Simulation summary

Calculations on an In atom (neighbours O at 2.10, 2.16, 2.22, 2.23, 2.24 and 2.27 Å; nearest metal Zn at 3.10 Å; 5.0 Å from the defect) at an O vacancy (charge +1; the missing O was bonded to 2 In, 1 Ga and 1 Zn; nearest metals Ga at 1.9 Å, Zn at 2.0 Å, In at 2.2 Å, In at 2.3 Å and Ga at 3.7 Å) in amorphous InGaZnO₄ generated with a cooling rate of 270 K/ps with r2SCAN (remark: a learned potential made the glass; it may ionize in a larger cell; this form is never the stable one in HSE06) yield a local s spin magnetization inside the PAW sphere of 0.008 electrons, a np↑ − np↓ within the atomic PAW sphere of 0.003 electrons and an on-site d spin population (PAW sphere) of 0.001 electrons.